monoclinic SnRuTe(100) surface (P2₁/c, monoclinic) (terminated by Te over Ru, from the bulk band edges) was studied in HSE, where its ionization energy equals 5.09 eV.
monoclinic BiTa₃O₉(101̄) surface (P2₁/m, monoclinic) (terminated by Bi over 2 O, from the bulk band edges) was studied in r²SCAN, where its ionization energy equals 6.66 eV.
trigonal SrNbVO₆(101̄0) surface (P3, trigonal) (terminated by a half layer of SrO₂ over V, from the bulk band edges) was studied in r²SCAN, where its ionization energy equals 6.99 eV.
The (001) surface of BaSr(O2)2 (C2/m) (ending in O over Ba, from the bulk band edges) was studied in HSE, where its ionization energy equals 3.91 eV.
ilmenite-type MgGeO₃(011̄2) surface (R3̄, rhombohedral) (terminated by O over O and Mg, from the bulk band edges) was studied in HSE, where its ionization energy equals 8.02 eV.
orthorhombic CaTaO₂N(110) surface (Pmc2₁, orthorhombic) (terminated by O (out of Ca₂ON) over Ta, ON, Ca₂N (out of Ca₂ON) and O, from the bulk band edges) was studied in r²SCAN, where its ionization energy equals 3.88 eV.
Within HSE, weberite-type Na₂NiCrF₇(011) surface (terminated by 2 F (out of 3 F) over F, from the bulk band edges) is found to have an ionization energy of 8.32 eV.
Within r2SCAN+U, tetragonal MnV₂O₄(110) surface (I4₁/a, tetragonal) (terminated by a half layer of Mn over 2 O, from the bulk band edges) is found to have an ionization energy of 3.99 eV.